Computed values

Calculations on an In atom (neighbours O at 2.11, 2.19, 2.21 and 2.38 Å; H at 2.10 Å; nearest metal Ga at 3.03 Å; 1.94 Å from the defect) with the most spin in its sphere at an O vacancy holding one H (charge 0; as H on metal; the missing O was bonded to 2 In and 1 Ga; nearest metals In at 1.9 Å, Ga at 2.0 Å, In at 2.2 Å, Zn at 3.9 Å and Zn at 3.9 Å) in low-density a-InGaZnO4 (ρ = 5.53 g/cm³) with LAK on r2SCAN geometries (remark: not checked against measurements; a learned potential made the glass; the isotropic part lacks core polarization; this form is never the stable one in HSE06) yield a ¹¹⁵In isotropic hyperfine coupling constant of 2350 MHz, a ¹¹⁵In A-tensor principal value (smallest by absolute value) of 2281 MHz, an A_mid(¹¹⁵In) (hyperfine principal value of intermediate magnitude) of 2287 MHz and a principal hyperfine parameter Aii of ¹¹⁵In (largest in magnitude) of 2481 MHz.